First-principles data

Sc3Rh2 in P4/mmm by DFT-r2SCAN -> optical absorption per unit volume of a small spherical particle in water between 400 and 700 nm 22 μm²/μm³, optical absorption per unit volume of a small spherical particle in water between 700 and 1350 nm 6.5 μm²/μm³
AlGe in Cm by DFT-r2SCAN -> optical absorption per unit volume of a small spherical particle in water between 400 and 700 nm 6.1 μm²/μm³, optical absorption per unit volume of a small spherical particle in water between 700 and 1350 nm 3.6 μm²/μm³
orthorhombic SrP5 in No. 62 by DFT-r2SCAN -> optical absorption per unit volume of a small spherical particle in water between 400 and 700 nm 8.0 μm²/μm³, optical absorption per unit volume of a small spherical particle in water between 700 and 1350 nm 3.1 μm²/μm³
Mg6Pd2In in Immm by DFT-r2SCAN -> optical absorption per unit volume of a small spherical particle in water between 400 and 700 nm 15 μm²/μm³, optical absorption per unit volume of a small spherical particle in water between 700 and 1350 nm 2.5 μm²/μm³